Computed values

[PBEsol on r2SCAN geometries] platinum dialuminide (Fm3̄m), Li incorporated on the Pt sublattice (Li_Pt) (remark: not checked against measurements): defect formation energy of dissolved Li, chemical potentials fixed by bulk Li and bulk Pt = 3.40 eV
[HSE06] an O vacancy with added H near the interface of HfO2 on Si(001), 6.5 Å into the amorphous HfO2 from interface 1, the upper (001) face of Si against HfO2 (remark: one site in one model; one charge is only metastable; the passivant doesn't stay bonded at the defect; an unsure charge correction; its depth differs with its charge; this method missed its lab check): Fermi energy relative to the Si VBM at which charge states +3 and +1 are equally stable = -0.08 eV
[harmonic transition-state theory on RPBE//rev-vdW-DF2] decomposition of adsorbed CNH₂ to adsorbed NH₂ and adsorbed atomic carbon on Si/Ti-terminated Ti₅Si₃(0001) (remark: the program warned about an electronic state; an adsorbed atom has sunk below the surface; a lower path, on which other bonds change too, may exist): log10 of the reverse rate coefficient in s⁻¹ per surface site at 300 °C, for unit coverages of the reacting species = -22.1
[r2SCAN + T-matrix and Boltzmann transport] 3C-carborundum, Re incorporated on the C sublattice (Re_C), q = +1, spin moment 2 μB, Re relaxed off-site, defect density 1e20 cm⁻³, without phonon-carrier scattering (remark: this method missed its lab check on dopants that give free carriers; the defect's scattering is probably a little low; leaves out scattering by the defect's spin or reorientation): κ_lat at 300 K with the defect modeled as a pure force-constant perturbation = 267 W/mK
[r²SCAN] amorphous ternary oxide containing gallium and zinc in a mole ratio of 2 to 1, Ga atom (bonded to 4 O; 2.75 Å from the defect) at interstitial H (charge +1; as a hydroxyl; nearest metals Ga at 2.5 Å, Ga at 2.6 Å, Ga at 2.7 Å, Zn at 2.9 Å and Ga at 2.9 Å) (remark: not checked against measurements; a learned potential made the glass; includes a lasting rearrangement of the glass; without the cell's charged background, about 0.2 eV higher per unit of positive charge; with the core hole its sign may differ): Ga 1s binding energy shift without final-state effects, relative to the Ga average in the defect-free film = -0.06 eV, Ga 1s BE shift (initial state only, same atom, defective minus pristine) = 0.13 eV
[r²SCAN] amorphous In-Zn oxide (In:Zn = 1:1), O atom (bonded to 4 In; 2.76 Å from the defect) at an O vacancy holding two H (charge +2; as one H on metal and a hydroxyl; the missing O was bonded to 3 In and 1 Zn; nearest metals Zn at 1.8 Å, In at 2.2 Å, In at 2.3 Å, In at 2.8 Å and In at 3.0 Å) (remark: not checked against measurements; a learned potential made the glass; without the cell's charged background, about 0.2 eV higher per unit of positive charge; with the core hole its sign may differ): O 1s binding energy shift without final-state effects, relative to the O average in the defect-free film = 0.54 eV, O 1s BE shift (initial state only, same atom, defective minus pristine) = 0.17 eV
[HSE06 on r2SCAN geometries] amorphous ternary oxide containing indium and gallium in a mole ratio of 1 to 2, O atom (bonded to 3 In and 1 Ga at 2.10 to 2.28 Å), defect-free, melt-quenched sample 4 (remark: such values missed their lab check; a learned potential made the glass): ¹⁷O QCC (C_Q) = 3.82 MHz
[PBEsol ΔSCF on r2SCAN+rVV10 geometries] hydroxylated MgO(111), with 13.1 bridging OH per nm², C atom (in C6H6N; bonded to H and 2 C; one of 5 alike) of the adsorbed product of the step OH* + aniline → NHPh* + H2O, coverage 1.09 per nm² (remark: not checked against measurements; the product may have lower forms): core-level C 1s binding-energy shift (relative to C bonded to H and 2 C in gaseous aniline, C-C 1.39 to 1.40 Å) = -2.84 eV
[HSE06] theta-Al2O3 (C2/m), N on O's site next to Si on Al's site, in its lowest form at each charge (remark: the pair may not be bound; not checked against measurements): ε(2+/+) − E_v = 0.50 eV, pressure derivative of the (+2/+1) level position above the valence-band maximum = -14 meV/GPa, pressure coefficient of the depth of the (+2/+1) charge transition level below the conduction band edge = 59 meV/GPa
[r2SCAN on HSE06 geometries] β-trisilicon tetranitride (P6₃/m), C–Ti defect pair (C_Si–Ti_Si), charge -3, spin 1/2, about C1 symmetry, nucleus: Ti with 4 N at 1.91 to 2.07 Å, part of the defect and with the most spin (remark: not checked against measurements; the sign means little, as η is near 1): C_Q(⁴⁷Ti) = 32.7 MHz
[ωB97M-V//ωB97X-D3(BJ)] the gas-phase protolysis MoI4 + (CH3)3CNH2 → Mo((CH3)3CNH)I3 + HI (remark: this method missed its lab check on transition metals' reaction enthalpies): ΔH_rxn at 298 K = 9.0 kJ mol⁻¹, Gibbs free energy of reaction at 100 °C and 1 bar = 13.1 kJ mol⁻¹, Gibbs free energy of reaction at 200 °C and 1 bar = 14.4 kJ mol⁻¹, Gibbs free energy of reaction at 300 °C and 1 bar = 15.6 kJ mol⁻¹, Gibbs free energy of reaction at 400 °C and 1 bar = 16.7 kJ mol⁻¹
[r2SCAN+rVV10//rev-vdW-DF2] transfer of CH₃ from Al(acac)(CH₃)* to the surface, forming Al(acac)* and CH₃*, on Rh(100), acac: acetylacetonate (remark: the same calculation in rev-vdW-DF2 missed its lab check): activation energy from the adsorbed reactant = 0.70 eV
[transition-state theory on ωB97M-V//r2SCAN+rVV10] adsorbate-free, TiO₂-terminated (001) slab of tetragonal SrTiO₃, etch step *OH + *OH → *O + H2O(g) (H2O forming from OH and a neighbouring OH; once the site has reacted with 2 HCl), cell area 1.21 nm² (remark: not checked against measurements; the initial surface may have a lower form; the products lie above the transition state): log10 k for crossing the barrier at 25 °C (k in s⁻¹) = -2.8, log10 k for crossing the barrier at 250 °C (k in s⁻¹) = 3.9, log10 k for crossing the barrier at 600 °C (k in s⁻¹) = 7.5
[HISS] alpha-quartz SiO2 (P3221), Ga on Si's site next to Zr on Si's site, net spin 2 μB at charge +1 and 1 μB at charge 0, in a metastable form at charge 0 (remark: it has rearranged away from the named sites; the same atoms are lower as another defect; one vibration describes it poorly; from an extrapolated curve; such values missed their lab check): Huang–Rhys S of the final charge state +1 after a vertical transition at the geometry of charge state 0 = 88
[r²SCAN] arsenic-vacancy–hydrogen complex near the interface of Al₂O₃-capped cation-terminated In₀.₅Ga₀.₅As(001), 2.0 Å from interface 1 into the In₀.₅Ga₀.₅As, whose upper (001) face is cation-terminated and abuts Al₂O₃ (remark: one site in one model; one charge is only metastable; the passivant doesn't stay bonded at the defect; includes a wider rearrangement of the stack; its depth differs with its charge; the same calculation in HSE06 missed its lab check): defect transition level (+4/+2) above E_V of In₀.₅Ga₀.₅As = -0.37 eV, defect transition level (+2/+1) above E_V of In₀.₅Ga₀.₅As = 0.25 eV, defect transition level (+2/0) above E_V of In₀.₅Ga₀.₅As = -0.05 eV, defect transition level (+1/0) above E_V of In₀.₅Ga₀.₅As = -0.36 eV
[HSE06 ΔSCF] all-amorphous HfO₂-on-InGaZnO₄ stack, O atom (bonded to 3 Zn at 1.92 to 2.09 Å and 1 In at 2.10 Å; 2.9 Å from the defect's centre; 0.2 Å into the amorphous InGaZnO4 from the interface) at an O vacancy with added F (charge +1; 0.9 Å into the amorphous InGaZnO4 from the interface) in a stack (remark: atoms' shifts narrowly missed their lab check; one small model of the interface; includes a wider rearrangement of the stack): O 1s BE shift (reference: mean peak position inside the amorphous InGaZnO₄, defect absent) = -0.21 eV
[RPBE on r2SCAN geometries] Al₃Ru₂ (I4/mmm), Si incorporated on the Al sublattice (Si_Al), lowest-energy inequivalent site, rich limits bounded by the elemental phases or spontaneous vacancy formation, competing compounds not considered (remark: not checked against measurements): dissolution energy of Si from bulk Si (Ru-rich) = -1.33 eV, dissolution energy of Si from bulk Si (Al-rich) = -0.21 eV
[r2SCAN+rVV10 on rev-vdW-DF2 geometries] adsorbate-free Ag(111) surface, ordered monolayer of the phosphonic acid C6H6F9O3P (R-PO(OH)2 → RPO3H* + ½ H2, R = 1H,1H,2H,2H-perfluorohexyl), surface density 2.32 molecules per nm², 1 in each cell (remark: not checked against measurements): average reaction energy per adsorbate (uncoated surface and gas as reference, negative = favourable) = -1.79 eV, work function of the surface without the monolayer = 4.53 eV
[RPBE//rev-vdW-DF2] dissociation of adsorbed cyclo[CH₂CH₂CHCHCH] into adsorbed cyclopentadiene and H on the Al-terminated (100) surface of NiAl (remark: the barrier may be too low, as DFT didn't follow the whole path): activation energy from the adsorbed reactant = 0.91 eV
[HSE06 ΔSCF on r2SCAN+rVV10 geometries] clean (1̄11)-oriented monoclinic ZrO₂ surface, C atom (bonded to 3 H and N; C-N 1.43 Å; one of 7 alike) of intact adsorbed Sn(NMe2)4, coverage = 0.75/nm2 (remark: its lab check passed, but had no case like this): binding energy E_b of the carbon 1s level with respect to the vacuum level of the surface without adsorbates (calibrated to one measured line) = 290.11 eV
[rev-vdW-DF2] reaction Si₂H₆* → SiH₃SiH₂* + H* on Si-terminated Mo₃Si(110) precovered with 3.7 N(CH₃)₂ per nm², A = 1.35 nm² (remark: the saddle has no imaginary mode on a rigid slab; the layer rearranges into a higher form than its reference, and a lower one may exist; the search may have missed a lower arrangement of the layer): TS Si···H distance (bond cleavage) = 2.07 angstrom, q_Bader(ads) at the TS = -1.00 e, zero-point vibrational energy correction to the forward reaction barrier = -0.08 eV
[G0W0@ωB97X-D3(BJ)//ωB97X-D3(BJ)] gaseous Zr(NCO)(NMe2)3, name: tris(dimethylamido)(isocyanato)zirconium (remark: not checked against measurements): IE of occupied level 1, numbered from the top with degenerate levels merged = 8.5 eV, IE of occupied level 2, numbered from the top with degenerate levels merged = 10.2 eV, IE of occupied level 3, numbered from the top with degenerate levels merged = 11.0 eV, IE of occupied level 4, numbered from the top with degenerate levels merged = 11.4 eV, IE of occupied level 5, numbered from the top with degenerate levels merged = 13.2 eV, IE of occupied level 6, numbered from the top with degenerate levels merged = 14.0 eV
[r2SCAN+rVV10] a shorted capacitor of wurtzite AlN (0001) between Al(111) electrodes, 8 cation planes thick, fcc Al strained to fit the film, abrupt single-domain model, polarized from bottom to top, with one N vacancy in the layer of cation plane 5 from the bottom, one per 58 Å², neutral cell, planes counted from the interface that the polarization points away from (remark: not checked against measurements; an electrode reconstructed): PDOS of cation plane 1 at the Fermi level = 0.0036 per eV per cation, PDOS of cation plane 2 at the Fermi level = 0.00035 per eV per cation, PDOS of cation plane 3 at the Fermi level = 4.1e-05 per eV per cation, PDOS of cation plane 4 at the Fermi level = 1.9e-05 per eV per cation, PDOS of cation plane 5 at the Fermi level = 7.6e-05 per eV per cation, PDOS of cation plane 6 at the Fermi level = 0.00037 per eV per cation
[RPBE on r2SCAN geometries] titanium disilicide (Cmcm), Ir incorporated on the Ti sublattice (Ir_Ti) (remark: not checked against measurements): defect formation energy of dissolved Ir, chemical potentials fixed by bulk Ir and bulk Ti = 2.20 eV